Simulation summary

LuNiGa4 in Cmcm, orthorhombic was studied in r2SCAN meta-GGA, where its E_f equals -0.52 eV per atom.

ordered K0.25Na1.75BeI4 in Pm, monoclinic (gap: HSE06, wavelength: 589, thickness: 500) was studied in r2SCAN+rVV10 with independent particles and HSE06's gap, at 589 nm, where its refractive index at 589 nm (for photon energies below the direct gap) equals 1.90 and its birefringence at 589 nm (if below the direct band gap) equals 0.012.

Within r2SCAN meta-GGA, Li2ZnAl in F-43m is found to have a cell volume per atom of 14.7 Å^3/atom.

Within r2SCAN with spin-orbit coupling, ThCuSbO in P4/nmm, tetragonal is found to have an energy gap at the r²SCAN level with spin–orbit interaction of 0.00 eV.